Computed values

At the r²SCAN level, a single cobalt impurity atom in α-Ti$_{3}$SiC$_{2}$ (remark: it replaces Si) shows a ΔH$_{soln}$ (at solute saturation) of 1.39 eV, a solute-induced volume change of 1.6 Å³ per solute atom and an impurity moment μ$_{imp}$ of 1.6 μ_B.